Computed values

| formula | symmetry | method | electric field gradient Vzz at Au [×10²¹ V/m²] | asymmetry parameter of the electric field gradient at Au |
|---|---|---|---|---|
| Mg2Au2In | P4/mbm | DFT (r2SCAN) | -10.2 | 0.82 |